Calculated properties

crystal & case & theory & remark & result \\
\hline
(100)-oriented 180° domain boundary in polar orthorhombic ZrO$_{2}$, space group Pca2_1 & with the tetragonal pattern reversed and the polar layers in register, strained across the polar axis by 0% along a and +1.5% along b & DFT (r2SCAN) & not checked against measurements & domain-wall energy 291.9 mJ/m²; domain-wall propagation barrier for one step of the whole wall, O crossing the cation plane 13.8 mJ/m²; polarization difference across the wall, with oxygen crossing the cation plane 137.9 μC cm⁻² \\
the 180° domain wall on (010) in polar orthorhombic (Pca21) HfO2 & with the tetragonal pattern kept and the polar layers shifted by half a cell, at -3% biaxial strain across the polar axis & DFT (r2SCAN) & not checked against measurements & domain-wall energy 464 mJ/m²; rigid-wall hopping barrier for one step, O staying in its cation tetrahedron 108.0 mJ/m²; change in polarization across the wall, with oxygen staying in its cation tetrahedron 124.2 μC cm⁻² \\
the 180° domain wall on (010) in polar orthorhombic (Pca21) Hf0.5Zr0.5O2 & with the tetragonal pattern reversed and the polar layers shifted by half a cell, cations ordered in planes that alternate along c, at +1% biaxial strain across the polar axis & DFT (r2SCAN) & not checked against measurements & domain-wall energy 280.3 mJ/m²; rigid-wall hopping barrier for one step, O staying in its cation tetrahedron 545.1 mJ/m²; change in polarization across the wall, with oxygen staying in its cation tetrahedron 95.7 μC cm⁻² \\